WC predicts that Ni<sub>5</sub>Rh<sub>4</sub>Fe<sub>4</sub> [P-1] has a density of states within about 0.4 eV of the Fermi level of 1.073 states/eV per atom, a spin polarisation near the Fermi level of -20.30 % and a largest spin moment on one atom of 2.873 μB. r²SCAN+D3(BJ) predicts that Nb2WMoS8 [Pm] has a density of states within about 0.4 eV of the Fermi level of 0.445 states/eV per atom. DFT-HSE06 predicts that L10 FeNi (remark: doubtful: it relaxed to a cell whose proportions differ from the given one's by over 8%) has a density of states within about 0.4 eV of the Fermi level of 0.296 states/eV per atom, a spin polarisation near the Fermi level of -29.56 % and a largest spin moment on one atom of 3.427 μB. Measurements on Fe0.5Ni0.5 (alloy, Fm-3m) find an ordered moment of 2.6 μB (for Fe, neutron diffraction and magnetometry). HISS predicts that a neutral tantalum vacancy in Co<sub>2</sub>RuTa [I4/mmm] (cell size N<sub>atoms</sub> = 32) has a density of states within about 0.4 eV of the Fermi level of 0.594 states/eV per atom. DFT-PBEsol predicts that Zr<sub>2</sub>HfS<sub>2</sub>Te<sub>3</sub>Se [Cm] has a density of states within about 0.4 eV of the Fermi level of 0.242 states/eV per atom. LAK predicts that AuSO<sub>4</sub> (gold(II) sulfate) [I-4] (remark: doubtful: the average over energy may be far from the value at the Fermi level itself, and can even change the other way) has a density of states within about 0.4 eV of the Fermi level of 0.421 states/eV per atom. r²SCAN+rVV10 gives a neutral Ir vacancy in IrCo2Ni3Si6 [Pmm2] (48-atom cell) a density of states within about 0.4 eV of the Fermi level of 0.274 states/eV per atom, a spin polarisation near the Fermi level of -20.56 %, a net spin moment of the cell of 4.355 μB and a largest spin moment on one atom of 0.634 μB. OFR2 predicts that Cu3Ru3NbIr [P3m1] has a density of states within about 0.4 eV of the Fermi level of 0.768 states/eV per atom. DFT-PBEsol gives Mg2PdGa3 [P63/mmc] (remark: doubtful) a density of states within about 0.4 eV of the Fermi level of 0.285 states/eV per atom. r²SCAN+rVV10 gives substitutional platinum on the cobalt site in Al<sub>5</sub>Co<sub>2</sub>Hf [I4/mmm] (1/8 substitution) a density of states within about 0.4 eV of the Fermi level of 0.378 states/eV per atom. HISS predicts that SnGe [R3m] has a density of states within about 0.4 eV of the Fermi level of 0.028 states/eV per atom. DFT-HSE06 predicts that neutral palladium on the indium site (next to 3 Au and 6 Pd) in In<sub>2</sub>AuNiPd [P3m1] (cell size N<sub>atoms</sub> = 30) has a density of states within about 0.4 eV of the Fermi level of 0.369 states/eV per atom. vdW-DF-C09 predicts that substitutional tin on the arsenic site (next to 2 Hf and 4 La) in HfLa<sub>4</sub>As<sub>5</sub> [I4] (1/15 substitution) has a density of states within about 0.4 eV of the Fermi level of 0.248 states/eV per atom. vdW-DF2 gives Ga<sub>4</sub>P<sub>2</sub>NSb [Cm] a density of states within about 0.4 eV of the Fermi level of 0.122 states/eV per atom. DFT-PBEsol gives substitutional yttrium on the lanthanum site in Bi<sub>2</sub>AuLa [P4/nmm] (1/8 substitution) a density of states within about 0.4 eV of the Fermi level of 0.432 states/eV per atom. OFR2 predicts that substitutional tungsten on the zirconium site in Pd<sub>7</sub>ZrAs<sub>2</sub> [I4/mmm] (1/5 substitution) has a density of states within about 0.4 eV of the Fermi level of 0.514 states/eV per atom. r²SCAN-L predicts that a neutral Zr vacancy (next to 1 C and 2 O) in Zr4CO [P2/m] (24-atom cell) has a density of states within about 0.4 eV of the Fermi level of 0.747 states/eV per atom. DFT-HSE06 predicts that substitutional silicon on the gallium site in Ga<sub>3</sub>Sc<sub>10</sub>As<sub>3</sub> [P-62m] (1/6 substitution) has a density of states within about 0.4 eV of the Fermi level of 0.438 states/eV per atom. DFT-PBEsol predicts that Ge substituting for Fe (next to 8 Fe) in D03 Fe3Ga [Fm-3m] (16.7% Ge) has a density of states within about 0.4 eV of the Fermi level of 0.921 states/eV per atom, a spin polarisation near the Fermi level of 21.18 %, a net spin moment of the cell of 2.61 μB and a largest spin moment on one atom of 2.302 μB. optB88-vdW gives V substituting for Mo in β-MoB2 [R-3m] (1 in 8) a density of states within about 0.4 eV of the Fermi level of 0.320 states/eV per atom. DFT-HSE06 gives substitutional platinum on the tantalum site (site 2 of 2) in IrTa [Pmma] (1/12 substitution) a density of states within about 0.4 eV of the Fermi level of 0.521 states/eV per atom. HSEsol gives Al<sub>3</sub>VZr<sub>2</sub> [R-3m] a density of states within about 0.4 eV of the Fermi level of 0.616 states/eV per atom. DFT-PBEsol gives a neutral nickel vacancy in CuNi<sub>4</sub>Zr [F-43m] (cell size N<sub>atoms</sub> = 24) a density of states within about 0.4 eV of the Fermi level of 0.798 states/eV per atom. DFT (LDA) predicts that Ca6Pd5Ag [Cmmm] has a density of states within about 0.4 eV of the Fermi level of 0.343 states/eV per atom.